Computed values

compound; symmetry; system; theory; result; measured
orthorhombic CaZrO3; -; at T = 300 K; DFT-r2SCAN; "κL,a 4.0 W/(m·K); κ_lat (b axis) 4.6 W/(m·K); lattice thermal conductivity along the c axis 4.4 W/(m·K)"; thermal conductivity = 4.6 W/(m K) (commercial dielectric ceramic grade)
spinel MnFe2O4; -; at T = 600 K; r²SCAN+U; "lattice contribution to the thermal conductivity 7.9 W/(m·K); lattice thermal conductivity κl in the absence of isotopic disorder 7.9 W/(m·K); κ_lat (grain size 100 nm) 5.0 W/(m·K); lattice contribution to the thermal diffusivity 2.2 mm²/s; volumetric heat capacity at constant volume 3.50 MJ/(m³ K); heat-capacity-weighted anharmonic linewidth (% of frequency) 4.5"; -
hexagonal La2O2S; P-3m1; at 300 K; DFT-r2SCAN; "κL,a 12 W/(m·K); κ_lat (b axis) 12 W/(m·K); lattice thermal conductivity along the c axis 8.6 W/(m·K)"; thermal conductivity = 0.05 W/(cm K) (hexagonal, single crystal)
CaGe2O5; P-1; at 300 K; DFT-r2SCAN; "κL,a 7.0 W/(m·K); κ_lat (b axis) 7.2 W/(m·K); lattice thermal conductivity along the c axis 7.5 W/(m·K)"; -
BPS4; I222; at 300 K; r²SCAN+rVV10; "κL,a 33 W/(m·K); κ_lat (b axis) 1.0 W/(m·K); lattice thermal conductivity along the c axis 1.4 W/(m·K)"; -
BaLaON; Pca21, #29; at T = 300 K; DFT-r2SCAN; "lattice contribution to the thermal conductivity 5.6 W/(m·K); lattice thermal conductivity κl in the absence of isotopic disorder 5.7 W/(m·K); κ_lat (grain size 100 nm) 4.0 W/(m·K); lattice contribution to the thermal diffusivity 3.5 mm²/s; volumetric heat capacity at constant volume 1.59 MJ/(m³ K); heat-capacity-weighted anharmonic linewidth (% of frequency) 3.0"; -
Lu2Mo3O12; C2/c, #15; at T = 300 K; DFT-r2SCAN; "κL,a 1.4 W/(m·K); κ_lat (b axis) 1.7 W/(m·K); lattice thermal conductivity along the c axis 1.3 W/(m·K)"; -
K2CuVS4; Fddd; at 300 K; r²SCAN+rVV10; "κL,a 2.1 W/(m·K); κ_lat (b axis) 0.85 W/(m·K); lattice thermal conductivity along the c axis 0.65 W/(m·K)"; -
CaSe2; I4/mcm, #140; at T = 300 K; DFT-r2SCAN; "lattice contribution to the thermal conductivity 3.2 W/(m·K); lattice thermal conductivity κl in the absence of isotopic disorder 3.3 W/(m·K); κ_lat (grain size 100 nm) 2.5 W/(m·K); lattice contribution to the thermal diffusivity 2.0 mm²/s; volumetric heat capacity at constant volume 1.61 MJ/(m³ K); heat-capacity-weighted anharmonic linewidth (% of frequency) 2.3"; -
MnSnTeO6; P-31c, #163; at T = 600 K; r²SCAN+U; "κL,a 4.4 W/(m·K); κ_lat (b axis) 4.4 W/(m·K); lattice thermal conductivity along the c axis 2.5 W/(m·K)"; -
Tb6OsI10; P-1, #2; at T = 600 K; r²SCAN+rVV10; "lattice contribution to the thermal conductivity 0.39 W/(m·K); lattice thermal conductivity κl in the absence of isotopic disorder 0.39 W/(m·K); κ_lat (grain size 100 nm) 0.33 W/(m·K); lattice contribution to the thermal diffusivity 0.35 mm²/s; volumetric heat capacity at constant volume 1.12 MJ/(m³ K); heat-capacity-weighted anharmonic linewidth (% of frequency) 4.9"; -
Ba2SnTe2S2; P21/m, #11; at T = 600 K; r²SCAN+rVV10; "lattice contribution to the thermal conductivity 0.42 W/(m·K); lattice thermal conductivity κl in the absence of isotopic disorder 0.42 W/(m·K); κ_lat (grain size 100 nm) 0.38 W/(m·K); lattice contribution to the thermal diffusivity 0.34 mm²/s; volumetric heat capacity at constant volume 1.23 MJ/(m³ K); heat-capacity-weighted anharmonic linewidth (% of frequency) 7.9"; -
Ca2Pd3O8; C2/m, #12; at T = 300 K; DFT-r2SCAN; "κL,a 12 W/(m·K); κ_lat (b axis) 22 W/(m·K); lattice thermal conductivity along the c axis 21 W/(m·K)"; -
SrLaZnRuO6; Pc, #7; at T = 600 K; DFT-r2SCAN; "lattice contribution to the thermal conductivity 1.8 W/(m·K); lattice thermal conductivity κl in the absence of isotopic disorder 1.8 W/(m·K); κ_lat (grain size 100 nm) 1.6 W/(m·K); lattice contribution to the thermal diffusivity 0.57 mm²/s; volumetric heat capacity at constant volume 3.16 MJ/(m³ K); heat-capacity-weighted anharmonic linewidth (% of frequency) 7.2"; -
Sn3TeSe8; R-3m, #166; at T = 600 K; r²SCAN+rVV10; "lattice contribution to the thermal conductivity 2.2 W/(m·K); lattice thermal conductivity κl in the absence of isotopic disorder 2.2 W/(m·K); κ_lat (grain size 100 nm) 1.7 W/(m·K); lattice contribution to the thermal diffusivity 1.4 mm²/s; volumetric heat capacity at constant volume 1.52 MJ/(m³ K); heat-capacity-weighted anharmonic linewidth (% of frequency) 4.3"; -
Y3(BO3)S3; P-1; at 600 K; DFT-r2SCAN; "κL,a 2.0 W/(m·K); κ_lat (b axis) 1.5 W/(m·K); lattice thermal conductivity along the c axis 1.7 W/(m·K)"; -
BaThBr6; Pmma, #51; at T = 300 K; r²SCAN+rVV10; κL,a 1.3 W/(m·K); -
NaMnSi2O6; C2/c; at 600 K; r²SCAN+U; "lattice contribution to the thermal conductivity 4.1 W/(m·K); lattice thermal conductivity κl in the absence of isotopic disorder 4.1 W/(m·K); κ_lat (grain size 100 nm) 3.5 W/(m·K); lattice contribution to the thermal diffusivity 1.2 mm²/s; volumetric heat capacity at constant volume 3.42 MJ/(m³ K); heat-capacity-weighted anharmonic linewidth (% of frequency) 3.4"; -
RbScO2; R-3m, #166; at T = 300 K; DFT-r2SCAN; "lattice contribution to the thermal conductivity 8.6 W/(m·K); lattice thermal conductivity κl in the absence of isotopic disorder 8.7 W/(m·K); κ_lat (grain size 100 nm) 6.1 W/(m·K); lattice contribution to the thermal diffusivity 3.6 mm²/s; volumetric heat capacity at constant volume 2.37 MJ/(m³ K); heat-capacity-weighted anharmonic linewidth (% of frequency) 2.5"; -
PdCr2O6; Pnnm; at 600 K; r²SCAN+U; "lattice contribution to the thermal conductivity 13 W/(m·K); lattice thermal conductivity κl in the absence of isotopic disorder 13 W/(m·K); κ_lat (grain size 100 nm) 8.4 W/(m·K); lattice contribution to the thermal diffusivity 3.4 mm²/s; volumetric heat capacity at constant volume 3.67 MJ/(m³ K); heat-capacity-weighted anharmonic linewidth (% of frequency) 1.5"; -
Mg3BN3; P63/m, #176; at T = 600 K; DFT-r2SCAN; "κL,a 6.7 W/(m·K); κ_lat (b axis) 6.7 W/(m·K); lattice thermal conductivity along the c axis 6.3 W/(m·K)"; -
K2PbO3; Cmc21, #36; at T = 300 K; DFT-r2SCAN; "lattice contribution to the thermal conductivity 1.7 W/(m·K); lattice thermal conductivity κl in the absence of isotopic disorder 1.7 W/(m·K); κ_lat (grain size 100 nm) 1.4 W/(m·K); lattice contribution to the thermal diffusivity 0.88 mm²/s; volumetric heat capacity at constant volume 1.96 MJ/(m³ K); heat-capacity-weighted anharmonic linewidth (% of frequency) 4.8"; -
RuAsTe; P21/c, #14; at T = 600 K; DFT-r2SCAN; "lattice contribution to the thermal conductivity 9.0 W/(m·K); lattice thermal conductivity κl in the absence of isotopic disorder 9.3 W/(m·K); κ_lat (grain size 100 nm) 6.1 W/(m·K); lattice contribution to the thermal diffusivity 4.4 mm²/s; volumetric heat capacity at constant volume 2.04 MJ/(m³ K); heat-capacity-weighted anharmonic linewidth (% of frequency) 0.54"; -
Ca3Ni3PdO8; R-3m, #166; at T = 600 K; r²SCAN+U; "κL,a 4.5 W/(m·K); κ_lat (b axis) 4.5 W/(m·K); lattice thermal conductivity along the c axis 4.8 W/(m·K)"; -